DFT results

## InAgSr6 (I4/mmm)
OFR2 results
D(E) averaged from about 0.2 eV below to about 0.2 eV above E_F: 1.042 states/eV per atom

## W3C2 (Cmcm)
r²SCAN results
D(E) averaged from about 0.2 eV below to about 0.2 eV above E_F: 0.303 states/eV per atom

## Cu3Ni4Co (P2/m), under biaxial strain of +2% in the (001) plane, other dimensions fixed
HSE results
D(E) averaged from about 0.2 eV below to about 0.2 eV above E_F: 0.280 states/eV per atom
spin polarization near the Fermi level: -19.59 %
maximum atom-resolved spin moment: 2.252 μ_B

## NiCo2Ge2 (P4/mbm), on the lattice of PdCo2Ge2
r²SCAN results
D(E) averaged from about 0.2 eV below to about 0.2 eV above E_F: 0.721 states/eV per atom

## Cu5MnAs (P4/mmm)
DFT-LDA results
D(E) averaged from about 0.2 eV below to about 0.2 eV above E_F: 0.578 states/eV per atom
spin polarization near the Fermi level: -30.49 %
maximum atom-resolved spin moment: 3.500 μ_B

## Sc3Co2Al4 (P-6), spins ferromagnetic
optB86b-vdW results
D(E) averaged from about 0.2 eV below to about 0.2 eV above E_F: 0.675 states/eV per atom
spin polarization near the Fermi level: -7.35 %
maximum atom-resolved spin moment: 0.494 μ_B

## VYOSe2 (C2/m), NSP calculation
BEEF-vdW results
D(E) averaged from about 0.2 eV below to about 0.2 eV above E_F: 1.357 states/eV per atom

## Ru5Nb3Ti2 (P4/mmm), under 5 GPa pressure
r2SCAN+SOC results
D(E) averaged from about 0.2 eV below to about 0.2 eV above E_F: 0.856 states/eV per atom

## Al5CuIrTi (P3m1), under biaxial strain of +3% in the (0001) plane, other dimensions fixed
r²SCAN results
D(E) averaged from about 0.2 eV below to about 0.2 eV above E_F: 0.467 states/eV per atom
elastic strain energy: 25.29 meV/atom
mean biaxial stress (tension positive): 8.115 GPa

## hcp Ta (P63/mmc)
DFT-LDA results
D(E) averaged from about 0.2 eV below to about 0.2 eV above E_F: 1.239 states/eV per atom

## MgV2Se4 (C2/m)
TM results
D(E) averaged from about 0.2 eV below to about 0.2 eV above E_F: 0.546 states/eV per atom

## PdPtBa4 (C2/m)
HSE results
D(E) averaged from about 0.2 eV below to about 0.2 eV above E_F: 0.445 states/eV per atom

## Au4AgIn (Cmmm)
HSE results
remark: doubtful: the k-mesh, or the interpolation on it, may be too coarse
D(E) averaged from about 0.2 eV below to about 0.2 eV above E_F: 0.236 states/eV per atom

## Ti3HfC3Si (R3m), uniaxial [0001] strain of +1%
DFT-LDA results
D(E) averaged from about 0.2 eV below to about 0.2 eV above E_F: 0.311 states/eV per atom

## Sc2Y2O (P4/mmm), under 8 GPa pressure
GGA-PBEsol results
D(E) averaged from about 0.2 eV below to about 0.2 eV above E_F: 0.961 states/eV per atom

## CuAgTa (P4/nmm), uniaxial [100] strain of -1.5%
r²SCAN results
D(E) averaged from about 0.2 eV below to about 0.2 eV above E_F: 0.378 states/eV per atom
elastic strain energy: 2.427 meV/atom
σ (uniaxial, tension positive): -3.302 GPa